Computed values

With DFT-r2SCAN, we obtain for the monoclinic SnGe₃(100) surface (P2/m, monoclinic) (slab thickness 20.5 Å, H-passivated) (remark: doubtful: a label or description may not fit the structure that was computed) an electron work function of 4.36 eV.
With rVV10, we obtain for a sheet of rhombohedral HfZr₃S₈ (R3̄m, rhombohedral) (1-layer slab) (remark: doubtful: it includes the strain energy of another functional's geometry) a ΔHf of -1.59 eV/atom.